Computed values

- Co₇Pt (space group #225), (331) facet: r2SCAN meta-GGA surface energy γ 2.40 J m-2